| compound | case | method | remark | activation energy E<sub>a</sub> measured from the adsorbed state [eV] | ΔE‡ relative to separated reactants [eV] | reverse barrier from the adsorbed products [eV] |
|---|---|---|---|---|---|---|
| hydroxylated α-cristobalite SiO<sub>2</sub>(101) (single silanols, 4.9 OH/nm²) | reaction O-SiH2Me* + H2O → O-SiHMe(OH)* + H2 (co-reactant's ligand exchange; following O-H* + SiH3Me → O-SiH2Me* + H2; the grafted Si is bonded to one O of the surface), 1.63 nm² cell | HSE06-D3(BJ)//r2SCAN+rVV10 | r2SCAN+rVV10 missed its lab check on barriers | 1.35 | 0.70 | 2.07 |